Simulation summary

| crystal | symmetry | case | theory | result |
|---|---|---|---|---|
| trigonal Ga5AlP4As2 | P3m1 | - | PET-MAD-S 1.6 (machine-learned potential) | B_0 75 GPa |
| orthorhombic hafnium titanium nitride HfTi3N2 | Amm2 | Sn incorporated on the Ti sublattice (site 2 of 2), 8.33% Sn substitution | r2SCAN | cell length a 3.114 Å; b-axis length 6.929 Å; unit-cell edge length c 7.441 Å; average distance from the impurity site to the 3 nearest atoms 2.383 Å; change in average atomic volume 2.321 % |